Calculated properties

monoclinic VB3 [C2/m, No. 12], (111) slab | r2SCAN meta-GGA | surface energy γ: 2.59 J/m²
orthorhombic Ca5Sm2Rh [Cmcm, No. 63], (010) slab | DFT (PBEsol) | surface energy γ: 0.50 J/m²
rutile NbO2, (110) slab | r2SCAN meta-GGA | surface energy γ: 1.10 J/m²
cubic InN [F-43m, No. 216], (111) slab | r2SCAN meta-GGA | surface energy γ: 2.16 J/m²
hexagonal WBe2 [P6_3/mmc, No. 194], (10-10) slab | r2SCAN meta-GGA | surface energy γ: 3.49 J/m²
orthorhombic Th2Te3 [Pnma, No. 62], (013) slab | r2SCAN+rVV10 | surface energy γ: 0.77 J/m²
tetragonal CuBe2BSe4 [I-42m, No. 121], (102) slab | r2SCAN+rVV10 | surface energy γ: 0.65 J/m²
cubic Dy2RhCu [Fm-3m, No. 225], (110) slab | r2SCAN meta-GGA | surface energy γ: 1.19 J/m²
HgInPSe [R3m], (10-11) surface | r2SCAN+rVV10 | surface energy γ: 0.67 J/m²
HP-Bi2O3 [P31c], (10-11) surface | r2SCAN+rVV10 | surface energy γ: 0.64 J/m²
Dy2MgTiO6 [R3m], (11-20) surface | r2SCAN meta-GGA | surface energy γ: 0.80 J/m²
tetragonal Ga4GeSe4 [I-4, No. 82], (100) slab | r2SCAN+rVV10 | surface energy γ: 0.70 J/m²